* NiSi2 in Fm-3m, fluorite-type structure, in tension along [100], other stresses relaxed: r2SCAN meta-GGA (remark: not checked against measurements; in r2SCAN an instability sets in before the peak) engineering tensile strain at peak stress 62.5 %
* Ru in Fm-3m, in tension along [211], other stresses relaxed: RPBE (remark: not checked against measurements; in r2SCAN an instability sets in before the peak) engineering tensile strain at peak stress 20 %
* tetragonal ruthenium dioxide in P4<sub>2</sub>/mnm, rutile-type structure, uniaxial tension along [110], other stresses relaxed: GGA-PBEsol (remark: not checked against measurements; in r2SCAN an instability sets in before the peak) engineering tensile strain at peak stress 6.9 %
* monoclinic Ni<sub>3</sub>Sn<sub>4</sub> in C2/m, Ni<sub>3</sub>Sn<sub>4</sub>-type structure, b < c < a setting, β = 105°, uniaxial tension along [100], all other stress components relaxed: RPBE (remark: not checked against measurements) engineering tensile strain at peak stress 12.1 %
* cubic potassium tantalate in Pm-3m, cubic perovskite, ideal tensile test along [100], cell free to relax under zero stress in the other components: RPBE (remark: not checked against measurements; in r2SCAN an instability sets in before the peak) engineering tensile strain at peak stress 22.5 %
* CdSe in F-43m, in tension along [110], other stresses relaxed: r2SCAN meta-GGA (remark: not checked against measurements) engineering tensile strain at peak stress 20 %
* orthorhombic nickel trialuminide in Pnma, D0_11 (Fe3C-type), axes ordered c < a < b, [010] tensile loading, lateral stresses relaxed to zero: GGA-PBEsol (remark: not checked against measurements; in r2SCAN an instability sets in before the peak) engineering tensile strain at peak stress 13.8 %